DFT results

Li6N4Os (P4_2/nmc, tetragonal) / DFT (r2SCAN) / hole mass (in the ab plane): 6.5 m_e / hole mass (along c): 10 m_e
S8Sb3Tl3U (R-3m, rhombohedral) / r2SCAN+rVV10 / net moment: 0.00 μB/atom
PtS2 (P6_3mc, hexagonal) / r2SCAN+rVV10 / energy above hull: 0.0 meV/atom / cohesive energy: 4.53 eV/atom / density: 7.43 g/cm³ / formation energy with spin-orbit coupling: -0.444 eV/atom; vs experiment: PtS2 (P-3m1): cohesive energy 4.25 eV per atom (heats of formation), density 7.85 g/cm³ (300 K), formation enthalpy -108.8 kJ/mol
BaGa2Se6Sn (C2/c, monoclinic) / r2SCAN+rVV10 / volume: 28.6 Å³/atom
Fe4NbTi3 (P4/mmm, tetragonal) / DFT (r2SCAN) / interband ε2 (3 eV): 20 / interband ε2 (5 eV): 9.7
Ba7Mn(BO3)6 (R-3) / r2SCAN+U shifted to the HSE06 gap / refractive index at 589 nm (across c): 1.89 / refractive index at 589 nm (along c): 1.94
Ho5Mg24 (I-43m, cubic) / DFT (r2SCAN) / electrons per atom (filled shells, Ho 5d): 2.8 / band centre from the Fermi level (filled shells, Ho 5d): -1.27 eV
Ni2RhSb (I-4m2, tetragonal) / DFT (r2SCAN) / electrons per atom (filled shells, Sb 5p): 3.4 / band centre from the Fermi level (filled shells, Sb 5p): -5.22 eV
NaBa5Pd2 (Immm) / DFT (r2SCAN) / states at the Fermi level: 0.72 per eV per atom
As2AuSc (P4/nmm, tetragonal) / DFT (r2SCAN) / width of hyperbolic range: 0.10 eV / mean interband ε2 from 800 to 2500 nm: 24
F5Ir (C2/c, monoclinic) / r2SCAN+rVV10 / elastic constant (C44): 11.8 GPa / elastic constant (C55): 25.8 GPa / elastic constant (C66): 13.0 GPa / elastic constant (C15): -8.2 GPa / elastic constant (C25): -0.5 GPa / elastic constant (C35): -27.8 GPa
Cu3Ni2 (R-3m, rhombohedral) / DFT (r2SCAN) / permittivity at 633 nm (ε1): -11 / permittivity at 633 nm (ε2): 17